amorphous HfO2 film on amorphous InGaZn4O7, O atom (bonded to 3 Hf at 2.05 to 2.43 Å; 4.3 Å into the amorphous HfO2 from the interface) in a stack
functional: r2SCAN ΔSCF on HSE06 geometries
remark: atoms' shifts narrowly missed their lab check; one small model of the interface; includes this model's interface dipole
oxygen 1s binding energy minus its average over the interior of the amorphous InGaZn4O7 layer: -0.87 eV

reduced-density amorphous InGaZnO4 (ρ = 5.24 g cm⁻³), Zn atom (neighbours O at 1.86 and 1.99 Å; H at 1.63 and 1.87 Å; nearest metal Zn at 2.84 Å; 1.63 Å from the defect) at an O vacancy holding two H (charge 0; as two H on metals; the missing O was bonded to 2 Ga and 1 Zn; nearest metals Zn at 1.7 Å, Ga at 2.0 Å, Ga at 2.7 Å, Zn at 2.8 Å and Zn at 3.5 Å)
functional: HSE06 ΔSCF on r2SCAN geometries
remark: not checked against measurements; a learned potential made the glass; includes a lasting rearrangement of the glass
Zn 2p core-level binding energy shift relative to the Zn average in the defect-free film: 0.65 eV

rutile TiO2 with 2 Al for Ti and 1 O vacancy in 16 formula units, lowest arrangement found, (001) film at +2% biaxial strain, space group Cm
functional: r2SCAN+rVV10
remark: not checked against measurements; the rutile cell can't hold a distortion that may lower it
average length of the bonds to aluminum: 1.913 Å
shortest bond distance involving aluminum: 1.858 Å
ECoN(Al): 5.9
Δr_max(Al) from the ideal site: 0.08 Å
average length of the bonds to titanium: 1.941 Å
shortest bond distance involving titanium: 1.740 Å

TiBr4 (Pa-3)
functional: optB88-vdW//rev-vdW-DF2
remark: not checked against measurements
heat of formation (from solid Ti and Br₂ gas): -1.53 eV atom⁻¹

clean Si(001)-(2×1) terraces separated by rebonded SB steps, reaction AsH3(g) → AsH2* + H* (dissociative adsorption) at two neighbouring rebonded atoms at a step's foot (bare Si and bare Si), 4.73 nm² cell
functional: transition-state theory on rev-vdW-DF2//r2SCAN+rVV10
remark: r2SCAN+rVV10 missed its lab check on barriers; the steps were kept buckled, though a level form with spins is lower in some methods
log10 of the rate in s⁻¹ per unoccupied site for gas-phase reactant at 1 Torr crossing the barrier at 400 °C: 4.6
log10 of the rate in s⁻¹ per unoccupied site for gas-phase reactant at 1 Torr crossing the barrier at 600 °C: 4.1
log10 of the rate in s⁻¹ per unoccupied site for gas-phase reactant at 1 Torr crossing the barrier at 800 °C: 3.9
log10 of the rate in s⁻¹ per unoccupied site for gas-phase reactant at 1 Torr crossing the barrier at 1000 °C: 3.8
lg(k/s⁻¹), adsorbed state → TS, at 400 °C: 11.4
lg(k/s⁻¹), adsorbed state → TS, at 600 °C: 11.6

non-crystalline Si3N4 with 4.3 surface NH2 and 4.3 surface NH per square nanometer, Mo(CO)6 adsorbed on a full inhibitor layer of benzenethiol (bound by PhSH + NH2* → C6H5S* + NH3; 3.4 per nm²), 1.16 nm² cell
functional: r2SCAN+rVV10
remark: not checked against measurements; one patch of a glass that a learned potential made; the slab has a lower form
molecular adsorption energy (negative if bound): -0.47 eV

the gas-phase dissociative electron attachment e⁻ + TeOBr2 → TeBr2⁻ + O
functional: r2SCAN-D4//ωB97X-D3(BJ)
remark: not checked against measurements
thermochemical threshold at 0 K: 0.99 eV

gas-phase dissociation LuMe2 → LuMe + CH3
functional: r2SCAN-D4//ωB97X-D3(BJ)
remark: not checked against measurements
dissociation energy at 0 K: 2.32 eV

amorphous organosilicate dielectric (SiCOH) averaging 0.33 methyl groups per silicon atom (simulated as Si30C10O55H30), one CH4 molecule, at one cell's bottleneck, centred 1.27 Å from the nearest atom of the undisturbed glass, closest contact H to H 2.01 Å, at the transition state
functional: r2SCAN+rVV10
remark: the glass is a bond-switching model
net AIM charge on the molecule: 0.00 e
max. bond length (molecule): 1.090 Å
maximum atomic displacement of the glass: 2.36 Å
E_strain (glass): 0.54 eV

amorphous SiO2 surface with an OH density of 4.1 nm⁻², reaction [C4H9O3P]H* + Hf(NMe2)4 → [C4H9O3P]Hf(NMe2)3* + HNMe2 (Hf(NMe2)4 = tetrakis(dimethylamido)hafnium) at a full inhibitor layer of butylphosphonic acid (bound by BuPO3H2 + OH* → PC4H10O3* + H2O; 3.4 per nm²), less one molecule per cell,, 1.45 nm² cell, gas at 10 Pa
functional: transition-state theory on r2SCAN+rVV10
remark: not checked against measurements; a chelated product may be lower; an upper limit; one patch of a glass that a learned potential made; the slab has a lower form; with estimated vibrations
activation energy from the local Arrhenius slope for gaseous product desorption at 250 °C: 0.91 eV
log10 of the prefactor of desorption of the gaseous product in s⁻¹ at 250 °C: 16.8
250 °C desorption rate constant of the gaseous product, as log10(k/s⁻¹): 8.0

bare Mo(110), MoCl5 adsorbed on a full inhibitor layer of pyrrole (bound by pyrrole → C4H4N* + ½ H2; 4.6 per nm²), less one molecule per cell,, 1.54 nm² cell
functional: optB88-vdW//r2SCAN+rVV10
remark: not checked against measurements; the inhibitors move aside, over an unknown barrier
molecular adsorption energy (negative if bound): -3.08 eV

the reaction Si2H6* → SiH3SiH2* + H* on Rh(111) precovered with 6.0 Cl per nm², 1.01 nm² cell
functional: optB88-vdW//rev-vdW-DF2
remark: the same calculation in rev-vdW-DF2 missed its lab check on clean surfaces' barriers; the saddle has no imaginary mode on a rigid slab; the saddle is mainly another motion than the bond's breaking
apparent activation barrier, referenced to the gas-phase reactant: -0.42 eV

third transition state in the aqueous cleavage of the Si-O bond of SiF3-OSi(OH)3 (a cluster model of SiO2) by F⁻, 3 further explicit waters, etchant at 1 mol/L, associative path; at this point: 3 H transfers
functional: B3LYP-D4/C-PCM
d(Si–O) for the bond to the leaving group: 1.823 Å
absolute value of the imaginary frequency: 500 cm-1

t-zirconium oxide, substitutional Pt impurity at the Zr site
functional: r2SCAN with HSE06 band edges
remark: spin-orbit coupling matters here, and is left out; less sure for a partly filled d or f shell; an unsure finite-size correction; the carriers may be the host's own; a charge may not be stable; the host's gap may be too narrow
transition level (6+/5+) above Ev: 0.62 eV
transition level (6+/5+) below Ec: 5.08 eV

reaction Al(iPr-amd)(CH3)2* → Al(iPr-amd)(CH3)* + CH3* on Cu(111), iPr-amd: N,N'-diisopropylacetamidinate
functional: rev-vdW-DF2
stretched Al-C bond length in the TS geometry (bond breaking): 2.43 Å
ν‡ (magnitude of the imaginary frequency, fixed slab): 136 cm-1
net atomic Bader charges summed over the adsorbate in the transition state: 0.23 e
ΔZPE‡ (forward): 0.02 eV

monoclinic HfO2 (P21/c), vacancy of Hf, net spin 1 μB at charge -3 and 0 μB at charge -4
functional: HSE
remark: one charge is never the lowest (negative U)
ΔQ (-3/-4): 3.61 amu^½ Å
maximum atomic displacement between charge states -3 and -4: 0.26 Å